crystal  system  method  remark  result
bare β-Si3N4(10-10)  Cl atom (in Cl2Hf; bonded to Hf) of reacted HfCl4 (split into Cl2Hf (on N and Si) and 2 × Cl (on Si)), coverage 0.76 per nm²  HSE06 ΔSCF on r2SCAN+rVV10 geometries  not checked against measurements; other products may be lower  Cl 2p3/2 CLS vs. Hf-bonded Cl in gas-phase HfCl4 -0.99 eV
(-111)-oriented monoclinic HfO2 after surface hydroxylation (2.3 × 10¹⁴ terminal and 2.3 × 10¹⁴ bridging OH groups/cm²)  Cl atom (bonded to Mo, and to Hf of the surface; Cl-Mo 2.77 Å, Cl-surface Hf 2.56 Å) of intact adsorbed MoOCl4, θ = 0.76 nm⁻²  PBEsol ΔSCF on r2SCAN+rVV10 geometries  not checked against measurements; partly dissociated, with a bond stretched by over 18%; a bond of the surface opens  Cl 2p3/2 CLS vs. Mo-bonded Cl in gas-phase MoOCl4 -2.40 eV
hydroxylated α-Al2O3(0001) surface with 15.3 bridging OH groups per nm²  Cl atom (in Cl3MoO; bonded to Mo; accepting an H bond from O; one of 3 alike) of the adsorbed product of the step O-H* + MoOCl4 → O-MoOCl3* + HCl, θ = 0.73 nm⁻²  PBEsol ΔSCF on r2SCAN+rVV10 geometries  not checked against measurements; the product may have lower forms  Cl 2p3/2 CLS vs. Mo-bonded Cl in gas-phase MoOCl4 -3.68 eV
amorphous SiO2 surface with OH at an areal density of 4.1 nm⁻²  Cl atom (in Cl3Ta; bonded to Ta; accepting an H bond from O; Cl-Ta 2.33 Å; one of 2 alike) of the adsorbed product of the step O-H* + O-TaCl4* → (O)2TaCl3* + HCl (earlier: TaCl5 binds at O-H and loses Cl as HCl), θ = 0.69 nm⁻²  PBEsol ΔSCF on r2SCAN+rVV10 geometries  not checked against measurements; one small patch, and a learned potential made the glass; the surface is metastable, as it has a lower form; the product may have lower forms  shift in chlorine 2p3/2 binding energy from the average for nonequivalent chlorine atoms bonded to tantalum in TaCl5 vapor -0.50 eV